With MACE-MPA-0 (machine-learned potential), we obtain for Si3GeO8 in P1 a mixing enthalpy with respect to P1 SiO₂ and P1 GeO₂ of 4.910 meV atom⁻¹.